Calculated properties

MACE-MPA-0 (machine-learned potential) run on CuZnO2 [P3m1] finished: bulk modulus B = 126 GPa
MACE-MPA-0 (machine-learned potential) run on PbSi11 [P3m1], in the GeSi11 lattice finished: bulk modulus B = 98 GPa